DFT results

Ni1 Sc1 Sn1 [No. 189]
functional: r2SCAN
interband ε2 at 0.5 eV: 1.6
interband ε2 at 0.75 eV: 8.2
interband ε2 at 1 eV: 37
interband ε2 at 1.25 eV: 30
interband ε2 at 1.5 eV: 28
interband ε2 at 2 eV: 23